{"compound": "GaSiO3", "space_group": "P-31m", "method": "r2SCANh", "static relative permittivity": 7.5}